MnPtPdAl in F-43m (at 4 GPa) was studied in DFT-LDA, where its density of states within about 0.2 eV of the Fermi energy equals 0.523 states/eV per atom, its mean magnitude of the group velocity on the Fermi surface equals 5.562 10⁵ m/s, its DOS spin polarization near EF equals -24.92 % and its largest local spin magnetic moment μ_spin equals 3.539 μ_B. the Ti-Zn-Sn compound TiZnSn in #194 was studied in HSE12s, where its density of states within about 0.2 eV of the Fermi energy equals 0.524 states/eV per atom, its DOS spin polarization near EF equals 30.27 % and its largest local spin magnetic moment μ_spin equals 1.383 μ_B. Within PBEsol+SOC, Y2FeC (yttrium iron carbide) in #71 (biaxially strained by -1% in the (001) plane) is found to have a density of states within about 0.2 eV of the Fermi energy of 0.786 states/eV per atom, a largest local spin magnetic moment μ_spin of 0.783 μ_B and a maximum absolute m_orb over all atomic sites of 0.012 μ_B. PrNiSi (praseodymium nickel silicide) in #129 was studied in DFT (r2SCAN), where its density of states within about 0.2 eV of the Fermi energy equals 1.366 states/eV per atom, its DOS spin polarization near EF equals 60.76 % and its largest local spin magnetic moment μ_spin equals 2.029 μ_B. Within LDA (VWN), Hf3IrPdIn3 in P-6 (+2% biaxial strain in the (11-20) plane) is found to have a density of states within about 0.2 eV of the Fermi energy of 0.401 states/eV per atom. Within DFT (PBEsol), ordered In0.75Ga0.25As in #166 is found to have a density of states within about 0.2 eV of the Fermi energy of 0.501 states/eV per atom. Within DFT (PBEsol), Pt2Ni3B2 (platinum nickel boride) in #12 (at a pressure of 4.5 GPa) is found to have a density of states within about 0.2 eV of the Fermi energy of 0.486 states/eV per atom. Within TM, AlB2-type tungsten diboride in #191 is found to have a density of states within about 0.2 eV of the Fermi energy of 0.450 states/eV per atom and a mean magnitude of the group velocity on the Fermi surface of 7.530 10⁵ m/s. Within rVV10, Re2S2SeTe in Pm is found to have a density of states within about 0.2 eV of the Fermi energy of 0.338 states/eV per atom. Within hybrid DFT (HSE06), the Mg-Hf-Pb compound Mg2HfPb in #123 is found to have a density of states within about 0.2 eV of the Fermi energy of 0.350 states/eV per atom, a mean magnitude of the group velocity on the Fermi surface of 7.321 10⁵ m/s, a VRH shear modulus G of 43.95 GPa, a Hill-averaged Young's modulus of 108.5 GPa, a single-crystal elastic constant C11 of 125.5 GPa and a single-crystal elastic constant C12 of 55.96 GPa. Hf3TaBi2As2 (hafnium tantalum bismuth arsenide) in #156 was studied in hybrid DFT (HSE06), where its density of states within about 0.2 eV of the Fermi energy equals 0.286 states/eV per atom. Within DFT (r2SCAN), CsCl-type HfRu (-1.5% uniaxial strain parallel to [111]) is found to have a density of states within about 0.2 eV of the Fermi energy of 0.182 states/eV per atom, a mean magnitude of the group velocity on the Fermi surface of 7.832 10⁵ m/s, an E(ε) − E(0) of 3.029 meV/atom and a stress along the uniaxial loading direction (positive for tension) of -3.754 GPa. the Fe-Co-Pd compound FeCo3Pd3 in #8 was studied in DFT (PBEsol), where its density of states within about 0.2 eV of the Fermi energy equals 0.934 states/eV per atom, its DOS spin polarization near EF equals -68.59 % and its largest local spin magnetic moment μ_spin equals 2.867 μ_B. Within DFT (r2SCAN), the Ru-Co-Ni compound Ru2Co2Ni in #107 is found to have a density of states within about 0.2 eV of the Fermi energy of 1.083 states/eV per atom, a DOS spin polarization near EF of -20.26 % and a largest local spin magnetic moment μ_spin of 2.018 μ_B. Within DFT (r2SCAN), Cd2SnPbAs2Sb2 in #1 is found to have a density of states within about 0.2 eV of the Fermi energy of 0.033 states/eV per atom. HfZnBi in I4/mmm (+4.5% shear strain between [110] and [001]) was studied in OFR2, where its density of states within about 0.2 eV of the Fermi energy equals 0.462 states/eV per atom. the Ti-Ir compound Ti5Ir in #123 was studied in optB88-vdW, where its density of states within about 0.2 eV of the Fermi energy equals 1.281 states/eV per atom. Within rSCAN, KRhCl6 in R-3 (remark: doubtful: a missing or small moment may come from starting with too little spin, or none) is found to have a density of states within about 0.2 eV of the Fermi energy of 1.003 states/eV per atom. MnP-type vanadium(II) sulfide (-0.8% uniaxial strain parallel to [100]) was studied in DFT (PBEsol), where its density of states within about 0.2 eV of the Fermi energy equals 0.897 states/eV per atom, its E(ε) − E(0) equals 0.314 meV/atom and its stress along the uniaxial loading direction (positive for tension) equals -0.963 GPa. the Mn-Cd compound MnCd2 in #123 (cell parameters taken from MnAl2) was studied in DFT (PBEsol), where its density of states within about 0.2 eV of the Fermi energy equals 0.864 states/eV per atom, its DOS spin polarization near EF equals -51.73 %, its VRH shear modulus G equals 77.63 GPa, its Hill-averaged Young's modulus equals 209.3 GPa, its single-crystal elastic constant C11 equals 390.4 GPa and its single-crystal elastic constant C12 equals 98.35 GPa. Within r²SCAN+SOC, FePdSb in P4/nmm is found to have a density of states within about 0.2 eV of the Fermi energy of 0.626 states/eV per atom, a largest local spin magnetic moment μ_spin of 2.968 μ_B and a maximum absolute m_orb over all atomic sites of 0.049 μ_B. Within DFT (PBEsol), the Mo-Mn-Ir compound MoMnIr6 in #187 (remark: not the ground state) is found to have a density of states within about 0.2 eV of the Fermi energy of 0.791 states/eV per atom, a DOS spin polarization near EF of 44.03 % and a largest local spin magnetic moment μ_spin of 2.505 μ_B. the Y-Ru-Ni-Ga compound Y4Ru2NiGa in #166 was studied in DFT (PBEsol), where its density of states within about 0.2 eV of the Fermi energy equals 0.627 states/eV per atom. the Au-Cu-In compound Au2CuIn in #123 (cell parameters taken from Ni2CuIn) was studied in MGGAC, where its density of states within about 0.2 eV of the Fermi energy equals 0.228 states/eV per atom. the Nb-Co-Cu compound NbCoCu4 in #216 was studied in r²SCAN+rVV10 (remark: doubtful: the average over energy may be far from the value at the Fermi level itself, and can even change the other way), where its density of states within about 0.2 eV of the Fermi energy equals 0.374 states/eV per atom. Within DFT (PBEsol), the Ta-Pt-Pd compound Ta4Pt5Pd in #123 is found to have a density of states within about 0.2 eV of the Fermi energy of 0.626 states/eV per atom. the Ru-Ni-Pt-Pd compound RuNi2Pt2Pd in #123 (biaxially strained by +2% in the (001) plane) was studied in DFT (PBEsol), where its density of states within about 0.2 eV of the Fermi energy equals 1.552 states/eV per atom, its DOS spin polarization near EF equals -40.05 %, its largest local spin magnetic moment μ_spin equals 0.561 μ_B, its E(ε) − E(0) equals 9.284 meV/atom and its mean in-plane normal stress in the tension-positive convention equals 5.345 GPa. Within DFT (r2SCAN), LaY2RhPd2In3 in #38 is found to have a density of states within about 0.2 eV of the Fermi energy of 0.694 states/eV per atom. Within DFT (r2SCAN), the Ru-Pt compound Ru3Pt in #44 is found to have a density of states within about 0.2 eV of the Fermi energy of 1.045 states/eV per atom, a mean magnitude of the group velocity on the Fermi surface of 4.017 10⁵ m/s, a VRH shear modulus G of 147.5 GPa, a Hill-averaged Young's modulus of 384.0 GPa, a ν (Hill average) of 0.301 and a longitudinal acoustic velocity (polycrystalline average) of 5.910 km/s. the Hf-Nb compound HfNb4 in #12 (cell parameters taken from TiNb4) was studied in vdW-DF2, where its density of states within about 0.2 eV of the Fermi energy equals 1.455 states/eV per atom. ε-Cu3Sn in #59 was studied in DFT (r2SCAN), where its density of states within about 0.2 eV of the Fermi energy equals 0.259 states/eV per atom. the Ag-Cu-Ni-Sn compound AgCu4NiSn2 in #6 (biaxially strained by +1% in the (010) plane) was studied in BLYP, where its density of states within about 0.2 eV of the Fermi energy equals 0.380 states/eV per atom.